crystal	symmetry	case	theory	remark	enthalpy relative to the R3m structure [meV/atom]
tetragonal SrHfO3	P4mm, No. 99	under 10 GPa	DFT-r2SCAN	doubtful: it includes the strain energy of another functional's geometry	-0.27
monoclinic ZnSiN2	P2_1/c, No. 14	under 5 GPa	LAK	doubtful: it includes the strain energy of another functional's geometry	-263.8